Calculated properties

Calculations on La12Mn2Ag3Zn2 intermetallic (Immm) with r²SCAN yield a volume of 30 Å³ per atom.